Calculated properties

r2SCAN+rVV10 run on C9H11N3O2S [P-1] finished: electron mass (at 11° from [11−1]) = 1.4 m_e, electron mass (at 4° from [1−1−1]) = 2.2 m_e, electron mass (at 25° from a) = 4.0 m_e
r2SCAN+rVV10 run on UDy2Rb2S6 [C2/m] finished: nearest neighbours (U–S) = 2.71 Å, nearest neighbours (Dy–S) = 2.74 Å, nearest neighbours (Rb–S) = 3.33 Å
DFT (r2SCAN) run on Ti5CN4 [R-3m] finished: mean Bader basin volume (Ti) = 7.7 Å³, mean Bader basin volume (C) = 12.1 Å³, mean Bader basin volume (N) = 11.4 Å³
DFT (r2SCAN) run on TiPd2Al3 [P4/mmm] (remark: metallic, and in good metals electrons carry most of the heat) finished: electronic thermal conductivity by Wiedemann Franz at 300 K = 41 W/(m K), bulk over shear modulus = 2.29, longitudinal sound speed = 6.08 km/s, transverse sound speed = 3.19 km/s, mean sound speed = 3.57 km/s, Debye temperature = 433 K, minimum lattice thermal conductivity = 1.1 W/(m K)
r2SCAN+rVV10 run on C17H13ClO2 [P2_1] finished: mean Bader basin volume (C) = 10.1 Å³, mean Bader basin volume (H) = 6.6 Å³, mean Bader basin volume (O) = 14.5 Å³, mean Bader basin volume (Cl) = 31.2 Å³
r2SCAN+rVV10 run on ZrHg3Se2Br6 [P2_1/c] finished: electron mass (at 15° from the normal to the ab plane) = 0.76 m_e, electron mass (along b) = 0.97 m_e, electron mass (at 15° from a) = 1.5 m_e
DFT (r2SCAN) run on RbH2PO3S [Cm] finished: mean electron mass = 0.45 electron masses
r2SCAN shifted to the HSE06 gap run on RhFr3H6 [Fm-3m] finished: refractive index at long wavelengths = 1.93, electronic permittivity = 3.73, refractive index at 589 nm = 1.99, Abbe number = 23, onset of direct absorption at 1 per μm = 4.72 eV, theoretical onset above band gap = 0.49 eV